According to r2SCAN, one F atom captured by the Ta monovacancy in tantalum boride (TaB$_2$) (space group P6/mmm) (remark: not checked against measurements; the real crystal is probably full of vacancies, unlike this ideal one) has a common logarithm of the vacancy content per matrix atom that puts half of the F in F–vacancy complexes at 100 °C of -49.5, a common logarithm of the vacancy content per matrix atom that puts half of the F in F–vacancy complexes at 400 °C of -27.8 and a common logarithm of the vacancy content per matrix atom that puts half of the F in F–vacancy complexes at 800 °C of -17.8.